Crystal	Space group	Functional	Re ε_r at 633 nm wavelength	Im(ε) at 633 nm
TaNbMoFe	F-43m	DFT (r2SCAN)	3.2	51
ScNi2Al4	Pnma	DFT (r2SCAN)	1.1	15
Au1 Ir1 Ti2	P4/mmm	DFT (r2SCAN)	1.3	19
VRhGa2	P4/mmm	DFT (r2SCAN)	0.07	21
Al8 Fe4 Mg1	I4/mmm	DFT (r2SCAN)	0.00	15
CaPt2Ga2	I4/mmm	DFT (r2SCAN)	-7.4	15
B4 Mo1 Ni2	Immm	DFT (r2SCAN)	4.1	17
Ga1 Ge4 La2 Zn3	P-4m2	DFT (r2SCAN)	-0.45	30